First-principles data

Crystal & Symmetry & Case & Method & Result \\
\hline
cubic La$_{12}$Ni$_6$Pb & #204 & interstitial H atom & r2SCAN & binding energy of one added H atom 0.95 eV; volume that one added H atom takes up 2.9 Å³; change of the cell's net moment with one H atom added 0.00 μB \\
orthorhombic Sc$_3$Cu$_4$Ga$_4$(114) & #71 & - & r2SCAN & surface energy 1.41 J/m2 \\